1. hexagonal lanthanum oxide (No. 164), defect pair of aluminum substituting for lanthanum and nitrogen substituting for oxygen, charge -1, at a 4-fold site of O, C1 but nearly Cs symmetry, atom: the defect's Al, with 3 O, 1 N and 1 La as neighbours: DFT-r2SCAN largest wavenumber from the one-atom partial Hessian (rest of the lattice frozen) 490 cm⁻¹, Einstein wavenumber along the intermediate principal axis (all other atoms fixed) 471 cm⁻¹, ν̃_E (softest axis, all other atoms fixed) 426 cm⁻¹
2. h-boron nitride (No. 194), defect pair of carbon substituting for boron and a nitrogen antisite on the boron site, at the measured lattice, charge -1, C1 symmetry, atom: the defect's N, with 2 N as neighbours: DFT-r2SCAN (remark: the structure may be metastable in r2SCAN) largest wavenumber from the one-atom partial Hessian (rest of the lattice frozen) 746 cm⁻¹, Einstein wavenumber along the intermediate principal axis (all other atoms fixed) 676 cm⁻¹, ν̃_E (softest axis, all other atoms fixed) 405 cm⁻¹